[optB86b-vdW] Sn7MoF32 (space group P4/mmm): calculated density = 4.76 g cm⁻³, energy relative to the most stable decomposition products = 41 meV atom⁻¹
[r2SCAN+rVV10] CaBe2As2 (space group P-3m1): calculated density = 3.95 g cm⁻³, energy relative to the most stable decomposition products = -116 meV atom⁻¹, cohesive energy = 3.99 eV per atom
[r²SCAN] CsCl-type IrGa (space group Pm-3m): calculated density = 15.69 g cm⁻³, cohesive energy = 5.41 eV per atom, density of states at the Fermi level = 0.26 per eV per atom
[r2SCAN+rVV10] orthorhombic CaTiO3 (space group Pnma): calculated density = 4.08 g cm⁻³, energy relative to the most stable decomposition products = -41 meV atom⁻¹, cohesive energy = 6.65 eV per atom [observed: density = 4.03 g/cm³ (perovskite, 293 K)]
[r2SCAN+rVV10] Zn2GeSe4 (space group I-4): calculated density = 5.26 g cm⁻³, energy relative to the most stable decomposition products = 7 meV atom⁻¹, cohesive energy = 3.20 eV per atom
[r²SCAN] LaPtSb (space group F-43m): calculated density = 9.47 g cm⁻³, energy relative to the most stable decomposition products = 43 meV atom⁻¹, cohesive energy = 5.35 eV per atom
[r²SCAN] orthorhombic Ag2SO4: calculated density = 5.41 g cm⁻³, cohesive energy = 3.83 eV per atom [observed: density = 5450 kg/m³ (302 K)]
[r2SCAN+rVV10] Ge9As (space group P3m1): calculated density = 5.41 g cm⁻³, energy relative to the most stable decomposition products = 80 meV atom⁻¹, cohesive energy = 3.89 eV per atom, density of states at the Fermi level = 0.17 per eV per atom
[r²SCAN] Gd5P7 (space group C2/m): calculated density = 6.24 g cm⁻³, energy relative to the most stable decomposition products = 111 meV atom⁻¹, cohesive energy = 5.04 eV per atom, density of states at the Fermi level = 0.24 per eV per atom
[r²SCAN] AlSi38BC38N2 (space group Pm): calculated density = 3.23 g cm⁻³, energy relative to the most stable decomposition products = 35 meV atom⁻¹, cohesive energy = 6.40 eV per atom
[r2SCAN+rVV10] NaCl-type CaTe: calculated density = 4.35 g cm⁻³, energy relative to the most stable decomposition products = -998 meV atom⁻¹, cohesive energy = 4.29 eV per atom [observed: density = 4.33 g/cm³ (B1), cohesive energy = 662 kJ/mol (heats of formation)]
[r²SCAN] Zr5C4N (space group R-3m): calculated density = 6.67 g cm⁻³, energy relative to the most stable decomposition products = 10 meV atom⁻¹, cohesive energy = 7.59 eV per atom, density of states at the Fermi level = 0.16 per eV per atom
[r²SCAN] RhPdAl2 (space group Fm-3m): calculated density = 7.96 g cm⁻³, energy relative to the most stable decomposition products = 72 meV atom⁻¹, cohesive energy = 5.16 eV per atom, density of states at the Fermi level = 0.52 per eV per atom
[r²SCAN] LuYCu4 (space group Imm2): calculated density = 8.39 g cm⁻³, energy relative to the most stable decomposition products = 3 meV atom⁻¹, cohesive energy = 4.26 eV per atom, density of states at the Fermi level = 0.58 per eV per atom
[r2SCAN+rVV10] BaCaRuSi (space group P4/nmm): calculated density = 4.27 g cm⁻³, cohesive energy = 4.46 eV per atom
[PBE] Sr3Rh4Pb4 (space group I4/mmm): calculated density = 8.64 g cm⁻³, energy relative to the most stable decomposition products = -13 meV atom⁻¹, cohesive energy = 3.93 eV per atom, density of states at the Fermi level = 0.50 per eV per atom
[r²SCAN] YAuTl (space group F-43m): calculated density = 10.41 g cm⁻³, cohesive energy = 3.82 eV per atom, density of states at the Fermi level = 1.224 per eV per atom
[r2SCAN+rVV10] Rb2PdI4 (space group P4/mmm): calculated density = 4.24 g cm⁻³, energy relative to the most stable decomposition products = 20 meV atom⁻¹, cohesive energy = 2.78 eV per atom
[r²SCAN] Ca2RhSi3 (space group P6/mmm): calculated density = 3.61 g cm⁻³, cohesive energy = 4.62 eV per atom, density of states at the Fermi level = 0.411 per eV per atom
[r²SCAN] AuCu3-type LaPd3: calculated density = 10.26 g cm⁻³, energy relative to the most stable decomposition products = -59 meV atom⁻¹, cohesive energy = 4.88 eV per atom, density of states at the Fermi level = 0.23 per eV per atom
[PBEsol] ZrSn3O8 (space group P2): calculated density = 6.61 g cm⁻³
[r2SCAN+rVV10] TlCdAsS3 (space group C2/m): calculated density = 5.46 g cm⁻³, energy relative to the most stable decomposition products = 10 meV atom⁻¹, cohesive energy = 3.13 eV per atom
[r²SCAN] RhIrCu2 (space group R-3m): calculated density = 13.52 g cm⁻³, energy relative to the most stable decomposition products = 45 meV atom⁻¹, cohesive energy = 5.06 eV per atom, density of states at the Fermi level = 0.74 per eV per atom
[r2SCAN+D4] TaNbO5 (space group Cm): calculated density = 6.06 g cm⁻³, energy relative to the most stable decomposition products = 22 meV atom⁻¹